First-principles data

Task: estimate the r2SCAN meta-GGA result for Sr2Ru2Rh3B4 in #69.
Answer: shear modulus 77.0 GPa, Young's modulus 198 GPa, Poisson ratio 0.28, density 7.65 g/cm³, hydrostatic bulk modulus 151 GPa and universal anisotropy index 0.34

Q: What does r²SCAN+rVV10 give for C28H8F10S4 in P-1?
A: The shear modulus is 6.4 GPa, the Young's modulus is 17.0 GPa, the Poisson ratio is 0.33, the density is 1.93 g/cm³, the hydrostatic bulk modulus is 14.8 GPa and the universal anisotropy index is 8.1.

Task: estimate the r2SCAN meta-GGA result for Ca3Si2P4 in #14.
Answer: shear modulus 45.0 GPa, Young's modulus 109 GPa, Poisson ratio 0.21, density 2.53 g/cm³, hydrostatic bulk modulus 61.7 GPa and universal anisotropy index 0.24

Q: What does r2SCAN meta-GGA give for Zr5Cu3 in #123?
A: The shear modulus is 44.7 GPa, the Young's modulus is 119 GPa, the Poisson ratio is 0.33, the density is 7.13 g/cm³, the hydrostatic bulk modulus is 116 GPa and the universal anisotropy index is 0.55.

Q: What does r2SCAN meta-GGA give for SrIrO4 in #57?
A: The shear modulus is 64.8 GPa, the Young's modulus is 167 GPa, the Poisson ratio is 0.29, the density is 7.58 g/cm³, the hydrostatic bulk modulus is 129 GPa and the universal anisotropy index is 1.1.

Task: estimate the r2SCAN meta-GGA result for LaRu2PN in Cmcm.
Answer: shear modulus 71.9 GPa, Young's modulus 193 GPa, Poisson ratio 0.34, density 8.43 g/cm³, hydrostatic bulk modulus 198 GPa and universal anisotropy index 0.26

Q: What does r2SCAN meta-GGA give for La2ScAl2 in #127?
A: The shear modulus is 27.4 GPa, the Young's modulus is 69.6 GPa, the Poisson ratio is 0.27, the density is 4.36 g/cm³, the hydrostatic bulk modulus is 50.1 GPa and the universal anisotropy index is 0.65.

Q: What does r²SCAN+U give for Mn2FeCr3O8 in R-3m?
A: The shear modulus is 64.6 GPa, the Young's modulus is 173 GPa, the Poisson ratio is 0.34, the density is 4.91 g/cm³, the hydrostatic bulk modulus is 184 GPa and the universal anisotropy index is 0.44.

Task: estimate the r2SCAN meta-GGA result for Ca2Zn15In2 in #166.
Answer: shear modulus 47.1 GPa, Young's modulus 117 GPa, Poisson ratio 0.24, density 6.72 g/cm³, hydrostatic bulk modulus 75.2 GPa and universal anisotropy index 0.03

Task: estimate the r2SCAN meta-GGA result for FeCoAlB2 in Amm2.
Answer: shear modulus 135 GPa, Young's modulus 336 GPa, Poisson ratio 0.24, density 6.06 g/cm³, hydrostatic bulk modulus 216 GPa and universal anisotropy index 0.19

Q: What does r2SCAN meta-GGA give for MgCoZn12 in #12?
A: The shear modulus is 40.7 GPa, the Young's modulus is 107 GPa, the Poisson ratio is 0.31, the density is 7.23 g/cm³, the hydrostatic bulk modulus is 88.7 GPa and the universal anisotropy index is 1.3.

Task: estimate the r2SCAN meta-GGA result for La3Pd4Al2 in C2/m.
Answer: shear modulus 22.2 GPa, Young's modulus 61.1 GPa, Poisson ratio 0.38, density 7.36 g/cm³, hydrostatic bulk modulus 84.4 GPa and universal anisotropy index 0.71

Task: estimate the r²SCAN+rVV10 result for Na3Ca3AlAs4 in #186.
Answer: shear modulus 24.0 GPa, Young's modulus 60.4 GPa, Poisson ratio 0.26, density 3.15 g/cm³, hydrostatic bulk modulus 41.7 GPa and universal anisotropy index 0.10

Task: estimate the r2SCAN meta-GGA result for double perovskite Sr2CaTeO6.
Answer: shear modulus 64.6 GPa, Young's modulus 165 GPa, Poisson ratio 0.27, density 5.23 g/cm³, hydrostatic bulk modulus 121 GPa and universal anisotropy index 0.18

Task: estimate the r²SCAN+rVV10 result for ThSb2 in P4/nmm.
Answer: shear modulus 34.5 GPa, Young's modulus 90.6 GPa, Poisson ratio 0.31, density 8.93 g/cm³, hydrostatic bulk modulus 79.6 GPa and universal anisotropy index 1.0

Q: What does r2SCAN meta-GGA give for Sc2HfTaN4 in #10?
A: The shear modulus is 179 GPa, the Young's modulus is 437 GPa, the Poisson ratio is 0.22, the density is 9.43 g/cm³, the hydrostatic bulk modulus is 261 GPa and the universal anisotropy index is 0.13.